Computed values

| Compound | Symmetry | Case | Theory | Remark | Result |
|---|---|---|---|---|---|
| polar Pca2₁ phase of Hf₀.₅Zr₀.₅O₂ with 6.25 cat.% Sm and compensating vacancies on 1.56% of O sites | - | zero pressure, one Hf₁₅Zr₁₅Sm₂O₆₃ SQS | r2SCAN | - | average low-frequency dielectric constant at constant strain 24.0; low-frequency dielectric constant along [100], the long axis, at constant strain 20.7; static relative permittivity ε_r along the b axis at constant strain 25.4; ε_c at fixed strain (static, polar axis) 26.0 |
| NH₂/NH-terminated β-Si₃N₄(0001) (6.0 NH₂/nm², 6.0 NH/nm²) | - | etch step (*N)2(*NH)SnF + HF(g) + H2O(g) → (*N)2SnF2···*NH2 + H2O(g) (HF adding across the Sn-N back bond (to *NH), with H2O as the proton's relay; Sn in place of the reacting Si atom), in-plane cell area of 1.50 nm² | HSE06-D3(BJ)//r2SCAN+rVV10 | - | vacuum-referenced energy of the slab's lowest unoccupied state after reaction and desorption of any volatile product -0.89 eV |
| OH-terminated m-HfO₂(-111) (terminal OH: 2.3 nm⁻², bridging OH: 2.3 nm⁻²) | - | Br atom (bonded to Hf of the surface; accepting an H bond from O) of reacted HfBr4 (split into Br3Hf (on Hf and O) and Br (on Hf)), adsorption density 0.76 nm⁻² | PBEsol ΔSCF on r2SCAN+rVV10 geometries | its lab check passed, but had no case like this; other products may be lower | Br 3d5/2 binding energy (referenced to the vacuum level of the adsorbate-free surface, calibrated to one measured line) 73.14 eV |
| Si(110):H with one Si–H bond per top-layer atom | - | reaction Si-H* + PH3 → Si-PH2* + H2, supercell area of 1.25 nm² | HSE06-D3(BJ)//r2SCAN+rVV10 | r2SCAN+rVV10 missed its lab check on barriers | activation energy E_a referenced to the adsorbed state 2.20 eV; ΔE‡ relative to the separated reactants 1.99 eV |
| β-Ga2O3 (C2/m) with S on 5.56% of the O sites (3.2×10²¹ cm⁻³) | - | periodic array of neutral dopants, site beside 3 Ga (1 of them tetrahedral), at the undoped r2SCAN lattice, no spin-orbit coupling | HSE06 on r2SCAN geometries | not checked against measurements; the valence band edge is ill-defined | theoretical mean energy of the second-lowest impurity band in the gap (above the valence band edge) 0.84 eV; theoretical bottom of the second-lowest impurity band in the gap (above the valence band edge) 0.71 eV; theoretical top of the second-lowest impurity band in the gap (above the valence band edge) 0.99 eV; filling of the second-lowest impurity band in the gap 100 %; share on S of the second-lowest impurity band in the gap 40 %; share on S's neighbors of the second-lowest impurity band in the gap 8 % |
| InGaZnO₄ in the amorphous state | - | O atom (neighbours Ga at 1.89 Å (which has 4 O), Zn at 1.99 Å (4 O), Zn at 2.12 Å (4 O), In at 2.25 Å (4 O); 5.79 Å from the defect) at an O vacancy holding one H (charge 0; as H on metal; the missing O was bonded to 2 In and 1 Ga; nearest metals Ga at 2.1 Å, Ga at 2.3 Å, In at 2.5 Å, In at 2.7 Å and In at 3.4 Å) | r2SCAN | a learned potential made the glass; it may ionize in a larger cell; this form is never the stable one in HSE06 | s-like net spin within the atom's PAW radius 0.016 electrons; p-projected spin density integrated over the atomic PAW sphere 0.054 electrons |
| amorphous In-Zn oxide (In:Zn = 1:1) | - | O atom (bonded to 2 In and 2 Zn; 3.30 Å from the defect) at interstitial H (charge -1; as H on metal; nearest metals In at 1.8 Å, Zn at 2.3 Å, Zn at 2.7 Å, Zn at 2.9 Å and Zn at 3.0 Å) | r2SCAN | not checked against measurements; a learned potential made the glass; usually not the lowest form at this charge; includes a lasting rearrangement of the glass; without the cell's charged background, about 0.2 eV higher per unit of positive charge; with the core hole its sign may differ | initial-state oxygen 1s core-electron binding energy minus its mean value in the film without defects 0.02 eV; ΔE_B(O 1s, initial state) with respect to the same site in the defect-free cell -0.01 eV |
| gas-phase DEA reaction AsH₂(NCO) + e⁻ → AsH(NCO) + H⁻ | - | - | ωB97M-V//ωB97X-D3(BJ) | not checked against measurements | thermochemical threshold at 0 K 2.14 eV |
| α-cristobalite SiO2(101) with 4.9 single silanols per nm² | - | etch step (*CH2)SiF2(CH3) + HF(g) → *CH3 + SiF3(CH3)(g) (HF breaking the last Si-C back bond), 1.63 nm² cell | transition-state theory on r2SCAN+rVV10 | this method missed its lab check on barriers | log10(r/s⁻¹) for barrier crossing per vacant site from the gas at 1 Torr and 250 °C -8.2; log10(r/s⁻¹) for barrier crossing per vacant site from the gas at 1 Torr and 600 °C -3.8; decadic logarithm of the barrier-crossing rate constant in s⁻¹ from the adsorbed state at 25 °C -16.5; decadic logarithm of the barrier-crossing rate constant in s⁻¹ from the adsorbed state at 250 °C -4.1; decadic logarithm of the barrier-crossing rate constant in s⁻¹ from the adsorbed state at 600 °C 2.6 |
| the gas-phase dissociative ionization e⁻ + MoOCl(OtBu) → MoO(OtBu)⁺ + Cl + 2 e⁻ | - | - | B2GP-PLYP-D3(BJ)//ωB97X-D3(BJ) | not checked against measurements | thermochemical threshold at 0 K 11.71 eV |
| amorphous mixed oxide of indium, gallium and zinc in the atomic proportions 1:1:4 | - | O atom (bonded to 4 Zn; 2.58 Å from the defect) at an O vacancy holding two H (charge 0; as two H on metals; the missing O was bonded to 1 In and 3 Zn; nearest metals Zn at 1.9 Å, Zn at 2.1 Å, Zn at 2.3 Å, In at 2.6 Å and Zn at 3.1 Å) | LAK on r2SCAN geometries | such values missed their lab check; a learned potential made the glass | nuclear quadrupole coupling constant C_Q of ¹⁷O -2.16 MHz |
| isolated neutral F–Sr diatomic system | - | zero of energy at infinitely separated atoms, lowest electronic state obtained | scalar-relativistic LDA | not checked against measurements | energy relative to the separated atoms at R = 1.6 Å -3.474 eV; energy relative to the separated atoms at R = 1.8 Å -5.890 eV |
| the aqueous cleavage of the Si-Si bond of Si(SiH3)2(OH)-SiH3 (a cluster model of silicon) by HF2⁻ | - | 2 further explicit waters, etchant at 1 mol/L, associative path | ωB97M-V/SMD//B3LYP-D4 | this method missed its lab check | relative electronic energy of the pre-reactive complex (separated reactants set to zero) -34.7 kJ mol⁻¹; electronic energy of the first transition structure (Si–F formation accompanied by 2 H transfers) measured from the reactants at infinite separation 1.4 kJ mol⁻¹; first-intermediate (adduct) electronic energy relative to the free reactants -18.3 kJ mol⁻¹; ΔE_el(TS2, Si–Si cleavage) vs. separated reactants 23.3 kJ mol⁻¹; electronic energy change from the isolated reactants to the second intermediate (bond cleaved, center bearing a new group) 10.9 kJ mol⁻¹; relative electronic energy of TS3 (H transfer, separated reactants set to zero) 22.5 kJ mol⁻¹ |
| loss of one I atom from adsorbed SiBrI₂ to the surface, forming SiBrI* and I*, on Si-terminated NbSi₂(10-12) | - | - | optB88-vdW//rev-vdW-DF2 | the same calculation in rev-vdW-DF2 missed its lab check | E_TS − E_IS, with the adsorbed reactant as initial state 0.07 eV |
| one Pt atom on free-standing monolayer 1T-TiS2 with one S vacancy in the upper face | - | where it lands from above, in a periodic sheet of 47 atoms | r2SCAN+rVV10 | - | work function on the side with the atom 5.88 eV |
| t-HfO₂ (space group P42/nmc) co-doped with 12.5% Gd and 6.25% Ge on cation sites plus 3.12% compensating V_O per O site | - | zero pressure, one Hf₂₆Gd₄Ge₂O₆₂ SQS | r2SCAN | not checked against measurements; the tetragonal cell is distorted, and is tetragonal only on average | smallest of the three pseudocubic lattice parameters 5.099 Å; intermediate axis length of the pseudocubic unit cell 5.139 Å; longest cell edge in the pseudocubic setting 5.147 Å |
| gas-phase dissociation MoCl3(NEtMe) → MoCl3 + NEtMe | - | - | PBE0-D3(BJ)//ωB97X-D3(BJ) | not checked against measurements | energy required to break the bond at T = 0 K 2.84 eV |
| Zn solute at the (11-23)[1-100] STGB in hcp Ru | - | dopant on Ru site, 1.21 dopant atoms/nm² | r2SCAN + Landauer transport | this method missed its lab check on pure metals' clean boundaries; may not be converged | increase in resistance-area product over the clean boundary -0.002 fΩ m²; resistance-area product 0.648 fΩ m²; R̄ 53.0 %; area-normalised Landauer conductance, G/A 0.8186 ×10¹⁵ S/m² |
| gas-phase reaction GeMe4 + H2O → GeMe3(OH) + CH4 | - | - | CCSD(T)//PBE0-D3(BJ) | not checked against measurements; the barrier from the reactants' complex may be much higher | enthalpy of activation at 298 K (one step, relative to separated reactants) 215.8 kJ mol⁻¹ |
| wurtzite ZnO | P63mc | As on O's site, neutral, 1 unpaired electron, 1e20 defects/cm³ | r2SCAN + T-matrix and Boltzmann transport | this method missed its lab check; leaves out scattering by the defect's spin or reorientation; the longest shear waves are probably too slow | average phonon-defect scattering rate at 0.5 THz due to force-constant changes only 0.29 ns⁻¹; average phonon-defect scattering rate at 1 THz due to force-constant changes only 4.9 ns⁻¹ |
| (Ca, Si) co-doped layered hexagonal GaN with 16.7% Ca and 16.7% Si on the cation sites, layers held flat | - | zero pressure, one Ga₃₂Ca₈Si₈N₄₈ SQS | r2SCAN+rVV10 | - | cell volume normalized per cation site 23.24 Å3; ratio of lattice constants c/a 1.380 |
| amorphous Al2O3 with 7.2 F per nm² | - | surface Al atom (bonded to F and 3 O, and to N of the adsorbate; 1.6 Å below the adsorbate-free surface's top heavy atom) beside intact adsorbed SiH(NMe2)3, coverage 0.90 per nm² | PBEsol ΔSCF on r2SCAN+rVV10 geometries | its lab check passed, but had no case like this; one small patch, and a learned potential made the glass; the surface is metastable, as it has a lower form | E_B(Al 2p3/2) − E_B(substrate Al 2p3/2) 0.30 eV |
| dissociation of Al(N(CH₃)₂)Cl* into AlCl* and N(CH₃)₂* on Al/Ir-terminated IrAl(110) | - | - | rev-vdW-DF2 | - | aluminum-nitrogen distance in the activated complex (bond being broken) 2.60 Å; ν_imag of the transition state (magnitude, slab frozen) 177 cm⁻¹; q_Bader(ads) at the TS 0.54 e; zero-point vibrational energy correction to the forward reaction barrier -0.04 eV |
| 4H-SiC | P6₃mc, no. 186 | Ni incorporated on the Si sublattice (NiSi), 4H polytype, charge +1, spin 1/2, on the hexagonal site of Si, about Cs symmetry, nucleus: C with 3 Si at 1.90 to 1.91 Å and 1 Ni at 1.93 Å, 1.93 Å from the atom with the most spin | HSE06 | - | A_iso(¹³C) -3.06 MHz; ¹³C anisotropic hyperfine parameter b (A∥ = a + 2b) -7.72 MHz; net spin within the atom's Voronoi cell -0.052 electrons; spin-up minus spin-down s occupation in the atom's PAW sphere -0.002 electrons; p-projected spin magnetization within the atom's PAW sphere -0.035 electrons |